Calculated properties

Q: What does DFT (r2SCAN) give for oxygen vacancy near the interface of (1-100)-oriented GaN with SiO2 (d = 3.9 Å from interface 1 into a-SiO2, local coordination 2 × Si) (remark: one site in one model; the same calculation in HSE06 missed its lab check)?
A: The transition level above valence band of GaN (+2/0) is 0.36 eV.

Task: estimate the HISS result for Ga-vacancy defect near the interface of a pseudomorphically strained Al0.25Ga0.75N epilayer on GaN(0001) (4.2 Å into the Al0.25Ga0.75N from interface 1, the Ga face, (0001), of GaN against Al0.25Ga0.75N) (remark: one site in one model; the defect moves or rebonds away from this site; the same calculation in HSE06 missed its lab check).
Answer: transition level above valence band of GaN (+4/+3) 0.52 eV and transition level above valence band of GaN (+3/0) 1.07 eV